Computed values

compound & method & remark & reaction energy (each species adsorbed separately) [eV] \\
\hline
surface step CH$_{3}$CH$_{2}$OH* + O* → CH$_{3}$CH$_{2}$O* + OH* on the (110) face of molybdenum & r2SCAN+rVV10//rev-vdW-DF2 & not checked against measurements & -0.55 \\
the reaction CH2CHCCH2O* + O* → CHCHCCH2O* + OH* on Ru(10-11) & r2SCAN+rVV10//rev-vdW-DF2 & not checked against measurements & 0.33 \\